{"compound": "monoclinic Rb₂TiHF₇", "space_group": "P2₁/m", "method": "r2SCAN shifted to the HSE06 gap", "refractive index at 589 nm (at 3° from c)": 1.46, "refractive index at 589 nm (along b)": 1.47, "refractive index at 589 nm (nearly perpendicular to the bc plane)": 1.49}
{"compound": "triclinic C₇H₁₁NO₈Sr", "space_group": "P1̄", "method": "r2SCAN+rVV10 shifted to the HSE06 gap", "refractive index at 589 nm (at 44° from b)": 1.50, "refractive index at 589 nm (at 16° from c)": 1.82, "refractive index at 589 nm (at 25° from a)": 1.83}
{"compound": "Sr2Cu2TeO6Br2", "space_group": "P21/c", "method": "r2SCAN shifted to the HSE06 gap", "refractive index at 589 nm (at 21° from a)": 1.80, "refractive index at 589 nm (at 26° from c)": 1.86, "refractive index at 589 nm (along b)": 1.96}
{"compound": "rhombohedral LiTl₂SbO₆", "space_group": "R3", "method": "r2SCAN shifted to the HSE06 gap", "refractive index at 589 nm (across c)": 2.36, "refractive index at 589 nm (along c)": 2.25}
{"compound": "monoclinic C₁₁H₉ClO₄", "space_group": "P2₁", "method": "r2SCAN+rVV10 shifted to the HSE06 gap", "refractive index at 589 nm (at 19° from a)": 1.66, "refractive index at 589 nm (along b)": 1.86, "refractive index at 589 nm (at 24° from c)": 2.60}
{"compound": "KSbTeSe", "space_group": "P3m1", "method": "r2SCAN+rVV10 shifted to the HSE06 gap", "refractive index at 589 nm (across c)": 5.09, "refractive index at 589 nm (along c)": 3.54}
{"compound": "monoclinic Ag₂ZnP₂S₆", "space_group": "C2/c", "method": "r2SCAN+rVV10 shifted to the HSE06 gap", "refractive index at 589 nm (nearly perpendicular to the ab plane)": 2.42, "refractive index at 589 nm (at 3° from a)": 2.78, "refractive index at 589 nm (along b)": 2.81}
{"compound": "rhombohedral Mg₃CoBr₈", "space_group": "R3̄m", "method": "r2SCAN+U+rVV10 shifted to the HSE06 gap", "refractive index at 589 nm (across c)": 1.91, "refractive index at 589 nm (along c)": 1.87}
{"compound": "monoclinic Pm₃OSF₅", "space_group": "Pm", "method": "r2SCAN shifted to the HSE06 gap", "refractive index at 589 nm (at 59° from c)": 1.88, "refractive index at 589 nm (at 29° from a)": 1.90, "refractive index at 589 nm (along b)": 1.97}
{"compound": "monoclinic TmAc₂ScS₆", "space_group": "P2₁/c", "method": "r2SCAN shifted to the HSE06 gap", "refractive index at 589 nm (at 56° from a)": 2.57, "refractive index at 589 nm (at 21° from c)": 2.57, "refractive index at 589 nm (along b)": 2.60}
{"compound": "rhombohedral NbHS₂", "space_group": "R3m", "method": "r2SCAN+rVV10 shifted to the HSE06 gap", "refractive index at 589 nm (across c)": 3.61, "refractive index at 589 nm (along c)": 3.08}
{"compound": "trigonal YbFeTeO₆", "space_group": "P3̄1c", "method": "r2SCAN+U shifted to the HSE06 gap", "refractive index at 589 nm (across c)": 1.93, "refractive index at 589 nm (along c)": 1.89}
{"compound": "monoclinic KTa(AsO₄)₂", "space_group": "C2/m", "method": "r2SCAN shifted to the HSE06 gap", "refractive index at 589 nm (along b)": 1.75, "refractive index at 589 nm (perpendicular to the bc plane)": 1.76, "refractive index at 589 nm (along c)": 1.79}
{"compound": "monoclinic Sr₃MoO₆", "space_group": "P2₁/c", "method": "r2SCAN shifted to the HSE06 gap", "refractive index at 589 nm (at 58° from a)": 2.14, "refractive index at 589 nm (at 23° from c)": 2.16, "refractive index at 589 nm (along b)": 2.17}
{"compound": "trigonal SrPbMnBr₆", "space_group": "P3̄1c", "method": "r2SCAN+U+rVV10 shifted to the HSE06 gap", "refractive index at 589 nm (across c)": 2.07, "refractive index at 589 nm (along c)": 2.03}
{"compound": "KPrTe4", "space_group": "P4/nbm", "method": "r2SCAN+rVV10 shifted to the HSE06 gap", "refractive index at 589 nm (across c)": 4.68, "refractive index at 589 nm (along c)": 2.71}
{"compound": "triclinic AgGaIBr₃", "space_group": "P1", "method": "r2SCAN+rVV10 shifted to the HSE06 gap", "refractive index at 589 nm (at 15° from c)": 1.98, "refractive index at 589 nm (at 44° from a)": 2.00, "refractive index at 589 nm (at 49° from a)": 2.05}
{"compound": "Ce3CmV4O16", "space_group": "C222", "method": "r2SCAN+U shifted to the HSE06 gap", "refractive index at 589 nm (along a)": 2.37, "refractive index at 589 nm (along b)": 2.03, "refractive index at 589 nm (along c)": 2.03}
{"compound": "orthorhombic EuHo₂S₄", "space_group": "Pnma", "method": "r2SCAN shifted to the HSE06 gap", "refractive index at 589 nm (along a)": 2.57, "refractive index at 589 nm (along b)": 2.27, "refractive index at 589 nm (along c)": 2.45}
{"compound": "monoclinic Ir(SO₄)₂", "space_group": "C2/m", "method": "r2SCAN+rVV10 shifted to the HSE06 gap", "refractive index at 589 nm (along b)": 1.74, "refractive index at 589 nm (perpendicular to the bc plane)": 2.20, "refractive index at 589 nm (along c)": 2.76}
{"compound": "trigonal Pb₂TeI₂", "space_group": "P3̄m1", "method": "r2SCAN shifted to the HSE06 gap with spin–orbit coupling", "refractive index at 589 nm (across c)": 4.79, "refractive index at 589 nm (along c)": 4.39}
{"compound": "monoclinic LaMoN₃", "space_group": "P2₁/m", "method": "r2SCAN shifted to the HSE06 gap", "refractive index at 589 nm (at 52° from c)": 2.79, "refractive index at 589 nm (along b)": 2.91, "refractive index at 589 nm (at 33° from a)": 2.95}
{"compound": "Y2OS2", "space_group": "P21/c", "method": "r2SCAN shifted to the HSE06 gap", "refractive index at 589 nm (at 45° from a)": 2.40, "refractive index at 589 nm (along b)": 2.47, "refractive index at 589 nm (at 36° from c)": 2.47}
{"compound": "Ra2Ca2Bi2O", "space_group": "I4/mmm", "method": "r2SCAN+rVV10 shifted to the HSE06 gap", "refractive index at 589 nm (across c)": 3.32, "refractive index at 589 nm (along c)": 3.59}